* AlAs (space group F-43m), shear plane (001), shear direction [100], remaining stresses zero: HSE06 on r²SCAN geometries (remark: the same calculation in r2SCAN missed its lab check) ideal shear strength τ_max (estimated at the strain where the r2SCAN stress peaks) 14.8 GPa
* SiHCl2 adsorbed on a Co/Si-terminated CoSi(100) slab already carrying 0.6 iPr-dad per nm², 1.56 nm² cell, iPr-dad: 1,4-diisopropyl-1,4-diazabutadiene: r²SCAN+rVV10//rev-vdW-DF2 (remark: the same calculation in rev-vdW-DF2 missed its lab check on clean surfaces; the slab's lower magnetic state isn't used) formation energy referenced to gas-phase HCl, SiH4 and H2 -3.59 eV
* single Ir adatom at a B-type step on Ir(111) with Ti in every other edge site: r²SCAN+rVV10 (remark: this method missed its lab check on barriers; the adatom is metastable, as it's lower once it enters or rearranges the surface; the added element's arrangement is assumed) activation energy for step descent via the exchange mechanism, starting at the upper edge 0.197 eV, Ehrlich–Schwöbel barrier via atomic exchange (saddle-point energy at the step minus that on the terrace) -0.665 eV
* reaction H2* → 2 H* on Cl-precovered (6.9 nm⁻²), Ni/Si-terminated NiSi(111), surface cell area 1.16 nm²: rev-vdW-DF2 (remark: DFT didn't follow the whole path) breaking H–H bond length in the transition state 1.55 Å, magnitude of the imaginary frequency at the transition state in the rigid-slab approximation 616 cm⁻¹, net Bader charge of the adsorbate at the transition state -0.13 e, zero-point vibrational energy correction to the forward reaction barrier 0.01 eV
* bare gold (111) substrate, band of the symmetric C-H stretch of CH3 bonded to Si (3 modes per cell) at the reacting site after the step SiMe3(NMe2) → SiMe3* + NMe2*, cell area 1.2 nm²: PBEsol (remark: such values missed their lab check in r2SCAN+rVV10; the real surface's full reconstruction is left out; the product may have lower forms) mean harmonic wavenumber weighted by IR intensity 2927 cm⁻¹
* bare (10-10) β-Si3N4, W atom (in F4W; bonded to 4 F, and to 2 N of the surface) of reacted WF6 (split into F4W (on N) and 2 × F (on Si)), θ = 0.76 nm⁻²: PBEsol ΔSCF on r²SCAN+rVV10 geometries (remark: its lab check passed, but had no case like this; its calibration, in a metal, may not carry over; other products may be lower; less sure, as electrons probably drifted into a level that the hole pulls down; less sure for a transition metal in a compound) W 4f7/2 BE (vs. E_vac of the adsorbate-free surface, one-point calibration to experiment) 41.44 eV
* reaction Ru(dmbd)(CO)3* → Ru(CO)3* + dmbd* on Al-terminated RuAl(100) precovered with 1.2 dmbd per nm², 1.61 nm² cell, dmbd: 2,3-dimethylbutadiene: rev-vdW-DF2 ruthenium-carbon distance in the activated complex (bond being broken) 2.63 Å, magnitude of the imaginary frequency at the transition state in the rigid-slab approximation 123 cm⁻¹, net Bader charge of the adsorbate at the transition state -1.76 e, zero-point vibrational energy correction to the forward reaction barrier -0.05 eV
* one Y atom on free-standing monolayer h-BN with a 21.8° tilt boundary of pentagons and heptagons, with N-N bonds: rev-vdW-DF2 on r²SCAN+rVV10 geometries (remark: not checked against measurements; the highest hop lies on one face, not in the crossing) Eb for penetration through the sheet, from the most stable site 3.41 eV
* a shorted capacitor of polar (Pca21) Hf0.5Zr0.5O2 (001) between Ta-ended TaN(111) electrodes, 8 cation planes thick, ordered alloy, rock-salt TaN strained to fit the film, abrupt single-domain model, polarization counted from cubic fluorite, with 1/2 O added and 1/2 H added for each outermost cation at its top interface, polarized away from the top interface: LDA on r²SCAN+rVV10 geometries (remark: not checked against measurements; an electrode reconstructed; a band edge may be pinned at the Fermi level; an electrode reconstructed in the reference capacitor) electron barrier shift ΔΦe at the upper interface (nonstoichiometric minus stoichiometric) -0.61 eV
* O_i in the interfacial region of HfO2 on Ge(001), 5.9 Å into the amorphous HfO2 from interface 1, the upper (001) face of Ge against HfO2, bonded to 3 Hf + 1 O at charge 0, bonded to 3 Hf at charge -2: HSE06 (remark: one site in one model; this method missed its lab check) one third of the trace of the 17O hyperfine tensor A, atom with the most spin, charge state -1 -44.5 MHz
* the reaction cyclo[C(CC)CHCHCHCH]* → CHCHCHCHCCC* on Mo(110) precovered with 10.7 O per nm², 1.12 nm² cell: harmonic transition-state theory on RPBE//rev-vdW-DF2 (remark: the layer rearranges into a higher form than its reference, and a lower one may exist; the layer has a lower arrangement that the search missed; the barrier may be far too high, as the path may not begin at the reactant's lowest pose) log10 kf(200 °C) in s⁻¹ -2.7, log10 kf(300 °C) in s⁻¹ 0.1, log10 kf(400 °C) in s⁻¹ 2.1, log10(k_rev/s⁻¹) at 300 °C 4.1
* Ge (space group Fd-3m), N interstitial at the Lomer dislocation, Burgers vector 1/2⟨110⟩, line along ⟨110⟩, glide plane (001), core structure: 5/7 ring, one defect per 16.1 Å of line: r2SCAN (remark: this method missed its lab check in Si; may be much too strong, as the cell's other dislocations add to the shear; the clean dislocation would itself be charged; the crystal between the cell's cores is strongly sheared) binding energy to the dislocation in charge state +1 (positive = attractive) 1.40 eV
* hydroxylated m-HfO2(-111) with terminal and bridging OH coverages of 2.3 and 2.3 nm⁻², surface Hf atom (bonded to 6 O, and to Br of the adsorbate; 1.6 Å below the adsorbate-free surface's top heavy atom; one of 3 alike) beside reacted SiBr4 (split into Br3Si (on Hf and O) and Br (on Hf)), θ = 0.76 nm⁻²: r²SCAN ΔSCF on r²SCAN+rVV10 geometries (remark: its lab check passed, but had no case like this; other products may be lower; less sure for a transition metal in a compound) Hf 4f7/2 binding energy shift relative to the substrate peak 0.28 eV, Hf 4f7/2 BE shift from the substrate line (initial-state part only) 0.24 eV, final-state (screening) contribution to the Hf 4f7/2 binding energy shift from the substrate line 0.04 eV
* Se-doped BP (F-43m, 6.25% of P sites substituted, 2.7×10²¹ cm⁻³), neutral dopants arranged periodically, fixed undoped r2SCAN cell, without spin-orbit interaction: TASK on r²SCAN geometries (remark: not checked against measurements) theoretical bandgap of the undoped material 1.479 eV
* reaction Ni(CH2CHCH2)2* → Ni(CH2CHCH2)(CH2CCH2)* + H* on Ni-terminated δ-Ni2Si(100) (axes b < a < c) precovered with 8.6 SiCl per nm², surface cell area 1.05 nm²: harmonic transition-state theory on optB88-vdW//rev-vdW-DF2 (remark: the same calculation in rev-vdW-DF2 missed its lab check on clean surfaces' barriers; the layer has a lower arrangement that the search missed; the surface itself rearranges; the layer rearranges into a higher form than its reference, and a lower one may exist; the barrier may be too low, as DFT didn't follow the whole path) log10 kf(200 °C) in s⁻¹ -37.9, log10 kf(300 °C) in s⁻¹ -29.4, log10 kf(400 °C) in s⁻¹ -23.5, log10 of the reactive uptake coefficient at 300 °C, excluding site blocking by the layer -40.6
* Zn-S bond breaking by H3PO4(aq) in ZnS modeled as a Zn(OH)(H2O)2-SH cluster, 3 additional explicit water molecules, 1 M etchant, pathway in which the metal first binds the incoming group: PBE0-D3(BJ)/SMD//B3LYP-D4 (remark: this method missed its lab check; the change with temperature is unreliable; the metal has fewer neighbors than in many solids, so may react far more easily than its film; the metal may hold too few waters; ωB97M-V's barriers on metals are below measured ones) log10(k_Eyring/s⁻¹) per bond at 80 °C with 1 mol/L etchant 4.1, log10(k_Eyring/s⁻¹) per bond at 160 °C with 1 mol/L etchant 6.0
* a bilayer of HfSSe (Se-Hf-S from the bottom) on HfS2 in AbC AcB stacking, sites lettered from the bottom, anions in capitals, strained to a common lattice: HSE06 on r²SCAN+rVV10 geometries (remark: not checked against measurements) VBM at Γ relative to the vacuum level above -6.257 eV, VBM weight on layer 1 from the bottom 0.00 %, VBM weight on layer 2 from the bottom 100 %, CBM at M vs. vacuum (top surface) -4.846 eV, share of the CBM partial charge density in layer 1 from the bottom 29 %, share of the CBM partial charge density in layer 2 from the bottom 71 %
* Zr_Sn-doped Zn2SnO4 (P4122) at 12.5% site fraction, 1.5×10²¹ Zr/cm³, neutral dopants arranged periodically, fixed undoped r2SCAN cell, without spin-orbit interaction: TASK on r²SCAN geometries (remark: not checked against measurements) ratio of doped to pristine conduction band velocity where EF would lie with one electron per dopant, corrected for the array's zone folding 1, conduction-band spectral weight after unfolding, at the energy one electron per impurity atom would reach 93 %, fraction of conduction-band weight on zirconium at the level one electron per dopant would fill to 1.0 %, conduction-band character from the original atom on the dopant site before substitution, at the one-electron-per-dopant Fermi level 3.1 %
* bare ruthenium (0001) substrate, band of the symmetric N-C stretch of CH3 bonded to N (4 modes per cell) at the reacting site after the step Ti(NMe2)4 → Ti(NMe2)3* + NMe2*, cell area 1.0 nm²: r²SCAN+rVV10 (remark: the product may have lower forms) mean internuclear distance r of the bonds taking part in the stretch 1.459 Å, longitudinal Cartesian force constant between the bonded atoms 18.5 eV/Å²
* hydroxylated α-Al2O3(0001), with 15.3 bridging OH per nm², C atom (in a molecule with no bond to the surface; bonded to 2 N) of intact adsorbed 1,3-dimethylimidazol-2-ylidene, coverage 0.73 per nm²: PBEsol ΔSCF on r²SCAN+rVV10 geometries (remark: not checked against measurements) C 1s binding energy shift with respect to the C atom bonded to 2 N in IMe vapour -0.25 eV
* interstitial Nb in amorphous Ta50Si20N30, relaxation started from the biggest holes in the network, averaged over sites: PBEsol on r²SCAN geometries (remark: the same calculation in r2SCAN missed its lab check; a learned potential made the glass; an estimate, as the glass settled further at some sites; single hops understate the barrier to diffusion) solution energy at the easiest hop's saddle against bulk Nb 1.69 eV
* amorphous Ga-Zn oxide (Ga:Zn = 5:1), Ga atom (bonded to 5 O at 1.87 to 2.03 Å), defect-free, quenched sample 4: HSE06 on r²SCAN geometries (remark: such values missed their lab check; a learned potential made the glass) ⁷¹Ga NMR quadrupolar coupling parameter C_Q -21.8 MHz
* amorphous ternary oxide containing indium and gallium in a mole ratio of 1 to 5, O atom (bonded to 3 Ga at 1.87 to 1.88 Å), defect-free, melt-quenched sample 4: HSE06 on r²SCAN geometries (remark: such values missed their lab check; a learned potential made the glass) ¹⁷O QCC (C_Q) 6.74 MHz
* InAs, Gd(In) center, 1e20 neutral defects per cm³ at 300 K, in the relaxation time approximation: r²SCAN + T-matrix and Boltzmann transport (remark: this method missed its lab check; the host's gap nearly or wholly closes in this functional) cut-off frequency below which phonon modes account for 50% of the lattice heat conduction 0.92 THz, mean free path below which phonons carry 50% of the heat 220 nm
* (10-10) surface of GaN with one NH2 group bound to each outermost gallium atom and one hydrogen atom to each outermost nitrogen atom, C atom (in C5H7O2, which has no bond to the surface; bonded to H and 2 C) of reacted acetylacetone (enol) (split into C5H7O2 (with no bond to the surface) and H (on N)), θ = 1.01 nm⁻²: HSE06 ΔSCF on r²SCAN+rVV10 geometries (remark: its lab check passed, but had no case like this; other products may be lower) C 1s BE (vs. E_vac of the adsorbate-free surface, one-point calibration to experiment) 288.08 eV
* YF3(010), reaction Y* + 3 F* + 2 PMe3(g) → Y vacancy + YF3(PMe3)2(g) at a top Y atom (originally bonded to 8 F), 1.66 nm² surface cell: r²SCAN+rVV10 (remark: not checked against measurements) overall energy of reaction per atom etched 4.43 eV
* low-cristobalite SiO2 (101) facet terminated by single silanols at 4.9/nm², C atom (bonded to 3 C and Sr; one of 10 alike) of intact adsorbed Sr(C5Me5)2, θ = 0.61 nm⁻²: PBEsol ΔSCF on r²SCAN+rVV10 geometries (remark: not checked against measurements; at best metastable, as a reacted form is lower) core-level C 1s binding-energy shift (relative to C bonded to 3 C and Sr in gaseous Sr(C5Me5)2) -0.69 eV
* bare copper (111) substrate, band of the rock of CH3 bonded to N (the 3rd highest in wavenumber of 3 such; one mode per cell) at the reacting site after the step SiMe3(NMe2) → SiMe3* + NMe2*, cell area 0.9 nm²: PBEsol (remark: such values missed their lab check in r2SCAN+rVV10; the product may have lower forms) harmonic vibrational frequency 1039 cm⁻¹
* aqueous complex formation ([Hf(OH)2(H2O)6]^2+ + C2H4O3 = [Hf(C2H2O3)(H2O)6]^2+ + 2 H2O), ligand, in any protonation state: glycolate: PBE0-D3(BJ)/SMD//B3LYP-D4 with 12 explicit outer waters (remark: not checked against measurements, and ωB97M-V/SMD's mean absolute error on binding constants is 2.5 log units) base-10 logarithm of the equilibrium constant at 25 °C 8.1
* gas-phase reaction HfH3Cl + H2 → HfH4 + HCl: ωB97M-V//ωB97X-D3(BJ) (remark: this method missed its lab check on transition metals' reaction enthalpies) reaction enthalpy ΔHr (298 K) 210.1 kJ/mol, Gibbs free energy of the products relative to the reactants at 100 °C and 1 bar 206.9 kJ/mol, Gibbs free energy of the products relative to the reactants at 200 °C and 1 bar 206.3 kJ/mol, Gibbs free energy of the products relative to the reactants at 300 °C and 1 bar 205.9 kJ/mol, Gibbs free energy of the products relative to the reactants at 400 °C and 1 bar 205.6 kJ/mol
* gaseous AuMe2, name: dimethylgold: G0W0@ωB97X-D3(BJ)//ωB97X-D3(BJ) (remark: not checked against measurements) binding energy of occupied level 7, counted from the highest, with levels of like energy grouped 12.2 eV, binding energy of occupied level 8, counted from the highest, with levels of like energy grouped 13.2 eV, binding energy of occupied level 9, counted from the highest, with levels of like energy grouped 14.3 eV, binding energy of occupied level 10, counted from the highest, with levels of like energy grouped 14.6 eV, binding energy of occupied level 11, counted from the highest, with levels of like energy grouped 21.9 eV, binding energy of occupied level 12, counted from the highest, with levels of like energy grouped 22.4 eV
* InP, O(P)-O(P) associate, charge 0, C2v symmetry, local vibrational mode: the 3rd highest of 5, shared by the defect's O and O: r2SCAN (remark: less sure, as it changed much with one k-point) KE(O)/KE(mode) for one of the defect's two O atoms 0.47, fraction of the mode's kinetic energy on the other of the two defect O atoms 0.38, angle between ⟨110⟩ and the displacement of one of the two O atoms in the defect 0 deg